Simulation summary

HISS gives the point defect Ta(i) in beta-silicon nitride (net spin moment: 0 μB for charge -1, 1 μB for charge -2, metastable defect configuration for charge -1) (remark: one charge is never the lowest (negative U); a lower electronic state was found; the same atoms are lower as another defect; this method missed its lab check) a (2-/-) charge transition level above the VBM of 4.60 eV and a (2-/-) charge transition level below the CBM of 2.02 eV.
DD-r²SCAN gives V(O)–V(O) in ordered Hf0.5Zr0.5O2 (space group Pc) (on the O site with 2 Hf + 1 Zr neighbours at a mean 2.11 Å and the O site with 2 Hf + 2 Zr neighbours at a mean 2.19 Å, net spin 0 μB at charge +2 and 1 μB at charge +1) a (+/2+) charge transition level above the VBM of 4.18 eV and a (+/2+) charge transition level below the CBM of 2.15 eV.
HSE06 on r²SCAN geometries predicts that one extra Ni atom in amorphous SiC:H containing 42% H (total charge +1, E_F halfway between the band edges, sample mean over cells with the metal at each cell's lowest-energy site) (remark: not checked against measurements; the glass is a bond-switching model; the glass settled further in some cells) has an E_sol vs. isolated Ni atom of -1.32 eV.
r²SCAN+rVV10 on r²SCAN geometries predicts that one impact of a neutral 25 eV H atom on bare α-quartz SiO2(0001) with a siloxane-bridged termination (incident along the normal, aimed at a point 0.1 Å from the highest Si atom, on a line that passes 1.57 Å from O at the top and 1.51 Å from O 0.1 Å below the top, slab at 0 K, at the moment of the greatest force on the projectile) (remark: not checked against measurements; the pseudopotentials make the closest collision's repulsion too low; one trajectory, not a mean) has a potential energy referenced to the undisturbed surface and a distant projectile of 23.66 eV.
DFT (r2SCAN) gives interstitial Ta in hexagonal La2O3 (space group P-3m1) (remark: the spin is unsure; a lower state may be missing) an unpaired-spin count for q = 0 of 1 and an unpaired-spin count for q = -1 of 0.0.
DFT (r2SCAN) predicts that Y-doped InP (F-43m, 6.25% of In sites substituted, 1.2×10²¹ cm⁻³) (periodic doping, neutral charge state, lattice vectors held at pristine r2SCAN+rVV10 values, SOC off) (remark: not checked against measurements) has a valence-band shift ΔE_v relative to the undoped crystal, aligned at the host cores of -0.123 eV, a VBM spectral weight of 94 %, an atom-projected weight of Y at the valence band edge E_V of 4.1 %, a CBM energy of the doped crystal relative to the pristine CBM, after alignment at the host cores of 0.138 eV, a remaining spectral weight at the bottom of the conduction band of 91 % and an Y character at the bottom of the conduction band of 0.7 %.
RPBE on r²SCAN geometries predicts that the recoil ejection of Cl from the surface of molybdenum (100) (clean starting surface, added chlorine coverage 7.6 nm⁻²) (momentum imparted along the outward normal to the topmost atom, Cl, held to the surface by 2 Cl-Mo bonds, 0.79 nm² surface cell at 0 K) (remark: the same calculation in r2SCAN missed its lab check on differences between elements' cohesive energies) has an unrelaxed removal energy of neutral Cl (all atoms fixed) of 3.82 eV.
harmonic transition-state theory on r²SCAN+rVV10//rev-vdW-DF2 predicts that the decomposition of surface-bound SiCl2F2 to surface-bound SiCl2F and F on Si-terminated ZrSi2(021) (c < a < b) (remark: the same calculation in rev-vdW-DF2 missed its lab check on barriers; DFT didn't follow the whole path) has a decadic logarithm of the forward rate coefficient in s⁻¹ at 200 °C of 5.6, a decadic logarithm of the forward rate coefficient in s⁻¹ at 300 °C of 6.6, a decadic logarithm of the forward rate coefficient in s⁻¹ at 400 °C of 7.3, a log10 of the reverse rate constant in s⁻¹ at 300 °C, per site at unit coverages of -1.9 and a log10 of the fraction of gas-phase collisions with the surface that lead to reaction at 300 °C of -7.0.
rev-vdW-DF2 gives the elementary step CH3CHCHC* → CH3CCHC* + H* on the Al/Cu-terminated θ-CuAl2(101) surface (remark: this method missed its lab check; the surface itself rearranges) a transition-state energy relative to the adsorbed reactant of 1.06 eV.
r²SCAN on r²SCAN+rVV10 geometries predicts that S-site-doped 2H-MoS2 (P63/mmc) with an atomic ratio N/(S + N) of 1.56% (5.8×10²⁰ cm⁻³) (neutral dopants periodically arranged in the layered bulk, cell fixed to the undoped r2SCAN+rVV10 one, spin-orbit interaction omitted) (remark: the same calculation in HSE06 missed its lab check) has a calculated doped-minus-undoped band gap difference using the host-like band edges of -0.087 eV.
DFT (r2SCAN) gives a Zn atom (bonded to 4 O; 2.67 Å from the defect) at interstitial H (charge +1; as a hydroxyl; nearest metals Zn at 2.5 Å, Zn at 2.6 Å, Zn at 2.6 Å, Zn at 2.7 Å and Zn at 2.7 Å) in amorphous Ga-Zn mixed oxide with a molar Ga-to-Zn ratio of 1:5 (remark: not checked against measurements; a learned potential made the glass; includes a lasting rearrangement of the glass; without the cell's charged background, about 0.2 eV higher per unit of positive charge; with the core hole its sign may differ) a Zn 1s BE shift (initial state only) vs. mean Zn BE of the defect-free film of 0.33 eV and a ΔE_B(Zn 1s, initial state) with respect to the same site in the defect-free cell of -0.03 eV.
DFT (r2SCAN) predicts that C(O)–F(O) in bixbyite indium(III) oxide (space group Ia-3) (charge +1, C1 symmetry, local vibrational mode: the 3rd highest of 3, mostly of atoms other than the defect's C and F, in a phonon gap) (remark: its lab check passed, but had no case like this; may lie within the host's longitudinal optical band) has a harmonic vibrational frequency of 275 cm-1.
r²SCAN+rVV10 gives an MFM capacitor at V = 0 (film: Pca21 ZrO2 (001), both electrodes: Pt (110)) (8 cation planes thick, fcc Pt strained to fit the film, abrupt single-domain model, polarization counted from cubic fluorite, polarized from bottom to top, with one O moved from the film's outermost layer into the electrode at the top interface, one per 80 Å², neutral cell, planes counted from the interface that the polarization points away from) (remark: not checked against measurements; the electrode is strained by up to 5.3%; an electrode reconstructed; the defect may be spread over several sites) a mean cation Bader charge q_Bader in cation plane 1 of 2.62 e, a mean cation Bader charge q_Bader in cation plane 2 of 2.68 e, a mean cation Bader charge q_Bader in cation plane 3 of 2.68 e, a mean cation Bader charge q_Bader in cation plane 4 of 2.68 e, a mean cation Bader charge q_Bader in cation plane 5 of 2.68 e and a mean cation Bader charge q_Bader in cation plane 6 of 2.68 e.
hybrid DFT (HSE06) predicts that Sc(Ga)–V(Ga) in alpha-gallium(III) nitride (Q = 0, S = 3/2, point group ~Cs) has an integrated spin density summed over all Ga sites of -0.04 electrons, an integrated spin density summed over all N sites of 3.04 electrons and an integrated spin density summed over all Sc sites of 0.00 electrons.
ωB97M-V//r²SCAN+rVV10 predicts that the ligand transfer F* + GaCl3 → Cl* + GaFCl2, which hands Cl to a top Li atom (originally bonded to 5 F) on LiF(100) slab (lateral cell area of 1.18 nm²) (remark: not checked against measurements) has an adsorption energy before reaction (negative if bound) of -1.27 eV and a reaction energy from the separated reactants to the separated products, in the surface's lowest form found of 0.62 eV.
HSE06 (relaxed in HSE06) gives hydrogen interstitial (H_i) in amorphous In-Hf oxide with In:Hf = 5:1 (remark: a learned potential made the glass; probably too shallow; leaves out levels buried in the valence band) a σ(occupied KS H level) over sites, q = -1 of 0.17 eV.
ωB97X-D3(BJ) gives an intermediate of the gas-phase reaction Mo(N(CH3)2)4 + cyclo[NHSiH2NHSiH2] → Mo(NHSiH2NHSiH2N(CH3)2)(N(CH3)2)3 (singlet, with both the old and the new bonds; second reactant: a molecular model of a silazane ring of two Si; surface modeled: silicon nitride) (remark: a structure keeps a stray imaginary mode) a ΔS(298 K, 1 bar) relative to separated reactants of -212.0 J/(mol K).
DFT (r2SCAN) gives an isolated 0.71 nm thick (111) slab of Au (gold) (space group Fm-3m) (slab of 3 atomic layers, ordered F adlayer (6.8 atoms/nm²) on the top surface) (remark: this method missed its lab check on elements' work functions) a mean work function φ (upper and lower surfaces) of 6.28 eV.
hybrid DFT (HSE06) gives Nb(Hf)–F(i) in m-hafnia (q = -2, S = 1, approximate C1 symmetry) an integrated spin density summed over all F sites of 0.01 electrons, an integrated spin density summed over all Hf sites of 0.10 electrons, an integrated spin density summed over all Nb sites of 1.48 electrons and an integrated spin density summed over all O sites of 0.41 electrons.
HSE06 on r²SCAN geometries predicts that a Ga atom (bonded to 3 O and 1 H; to 4 O without the defect; 1.80 Å from the defect) at an O vacancy holding two H (charge +2; as one H on metal and a hydroxyl; the missing O was bonded to 2 Ga and 1 Zn; nearest metals Ga at 1.9 Å, Ga at 1.9 Å, Ga at 3.5 Å, Zn at 3.8 Å and Ga at 3.8 Å) in amorphous Ga-Zn oxide (Ga:Zn = 1:1) (remark: such values missed their lab check; a learned potential made the glass; includes a lasting rearrangement of the glass) has a C_Q(⁷¹Ga) of 26.1 MHz.
rev-vdW-DF2 predicts that the reaction NiCl2* + H* → NiCl* + HCl* on Ni/Si-terminated NiSi(010) (axes b < a < c) (remark: this method puts whole depositions too far uphill) has a ΔE_r (each adsorbed species calculated separately) of 1.03 eV.
DFT (r2SCAN) gives wurtzite ZnO with 8.33% Cd on the cation sublattice (Zn44Cd4O48 SQS (one configuration), (0001) film strained biaxially by -1%, homogeneous +P to -P or reverse switching through the layered hexagonal structure) (remark: not checked against measurements) a polarisation switching barrier of 294.6 meV per formula unit, an energy offset of the reversed-polarization state from the starting state, without dopant migration of 0.0 meV per formula unit and a P_s along c (ΔP/2) of 87.1 μC/cm2.
DFT (r2SCAN) gives an O atom (bonded to 3 In; 3.42 Å from the defect) at an O vacancy holding one H (charge +1; as H on metal; the missing O was bonded to 3 In and 1 Ga; nearest metals Ga at 1.9 Å, In at 2.3 Å, In at 2.5 Å, In at 2.8 Å and In at 3.5 Å) in amorphous indium gallium zinc oxide with an atomic ratio of In:Ga:Zn = 10:1:1 (remark: not checked against measurements; a learned potential made the glass; without the cell's charged background, about 0.2 eV higher per unit of positive charge; with the core hole its sign may differ) an O 1s BE shift (initial state only) vs. mean O BE of the defect-free film of -0.84 eV and a ΔE_B(O 1s, initial state) with respect to the same site in the defect-free cell of 0.14 eV.
r²SCAN on HSE06 geometries gives C(B)–Mg(B) in h-boron nitride (at the measured lattice, charge +1, spin 1/2, about C1 symmetry, nucleus: B with 3 N at 1.43 to 1.46 Å, 1.43 Å from the atom with the most spin) an e²qQ/h for ¹¹B of 3.65 MHz and a spin density integrated over the atom's Voronoi cell of 0.005 electrons.
B3LYP-D4/C-PCM gives the second transition state in the aqueous cleavage of the Si-N bond of SiCl(OH)2-NHSiH3 (a cluster model of nitride with leftover Cl) by H2F3⁻ (3 further explicit waters, etchant at 1 mol/L, associative path; at this point: H transfer) a d(Si–N) for the bond to the leaving group of 1.792 angstrom and an imaginary frequency magnitude of 921 cm-1.
ωB97M-V//r²SCAN+rVV10 predicts that SiMe4 adsorbed on hydroxylated β-Ga2O3(010), with 5.8 terminal OH and 5.8 bridging OH per nm² (molecular adsorption, coverage 0.73 nm⁻²) (remark: not checked against measurements) has an adsorption energy, defined as E(adsorbate/surface) − E(surface) − E(free adsorbate) of -0.54 eV.
r²SCAN+rVV10 gives monolayer SnS2 on a polar monolayer of CuGaP2Se6 (√3×√3 on 1×1 cells, rotated by 30°, the polar layer strained to fit, the polar layer's dipole towards SnS2, which lies on its side with the Cu) (remark: not checked against measurements) a VBM w.r.t. upper vacuum, at Γ (folded supercell zone) of -5.786 eV, a layer-resolved VBM weight (layer 1, numbered bottom to top) of 100 %, a layer-resolved VBM weight (layer 2, numbered bottom to top) of 0.00 %, a CBM relative to the vacuum level above, at M of the folded supercell Brillouin zone of -5.140 eV, a share of the CBM partial charge density in layer 1 from the bottom of 5 % and a share of the CBM partial charge density in layer 2 from the bottom of 95 %.
HSE06//r²SCAN+rVV10 predicts that the removal of one surface atom as GeH3(g) on monolayer H-terminated Ge(110) (one H per top Ge atom) after uptake of a further 4.4 H atoms per nm² (lateral cell area of 1.36 nm²) (remark: not checked against measurements; a rebuilt layer, which a real surface needn't reach; an upper bound) has a removal energy at the easiest site found, with any ligands taken from the surface of 2.53 eV.
DFT (r2SCAN) gives an isolated 1.88 nm thick (110) slab of PtAl2 (platinum dialuminide) (space group Fm-3m) (9-layer slab at 300 K, current in the [1-10] direction) (remark: not checked against measurements) a conductance per unit width in the ballistic limit of 16.0 G₀/nm, an area-specific ballistic conductance G_bal/A of 0.659 ×10¹⁵ S/m², a Sharvin conductance per unit area relative to the bulk value of 0.740 and a conductivity relative to bulk at the same constant relaxation time of 0.570.
RPBE//rev-vdW-DF2 predicts that the reaction Ru(cymene)(tmm)* → Ru(CH2C(CH)CH2)(cymene)* + H* on Ru(0001) precovered with 7.5 NH per nm² (1.59 nm² cell, cymene: p-cymene, tmm: trimethylenemethane) (remark: the layer has a lower arrangement that the search missed; any barrier to entering the layer is left out) has a transition-state level on the energy profile, with the gas-phase reactant as zero of 2.03 eV.
rev-vdW-DF2 predicts that CH3CH2I* → C2H5* + I* on Rh(111) precovered with 5.0 I/nm² (simulation cell of 1.01 nm² in the surface plane) has a C-I separation at the saddle point for the dissociating bond of 2.80 angstrom, an imaginary frequency of the transition state (magnitude, rigid slab) of 147 cm-1, a Q_ads^TS (Bader, net) of 0.07 e and a zero-point energy correction to the forward activation energy of -0.09 eV.
CCSD(T)//ωB97X-D3(BJ) predicts that the homogeneous gas-phase protolytic reaction between W(OH)Cl4 and H2O producing W(OH)2Cl3 and HCl (remark: the same calculation in ωB97M-V missed its lab check on transition metals' reaction enthalpies; strong spin-orbit coupling is left out) has an enthalpy of reaction at 298 K of -9.2 kJ mol⁻¹.